compound	space group	method	HSE06 band gap of the free-standing monolayer [eV]
rhombohedral BiSbTe₃	R3m	the single-layer tool (HSE06, on r2SCAN+rVV10's structure)	1.20
trigonal indium sesquiselenide	P3̄m1	the single-layer tool (HSE06, on r2SCAN+rVV10's structure)	1.11
Bi2TeS5	Cmcm	the single-layer tool (HSE06, on r2SCAN+rVV10's structure)	1.31
tetradymite-type Sb₂Te₂Se	-	the single-layer tool (HSE06, on r2SCAN+rVV10's structure)	1.03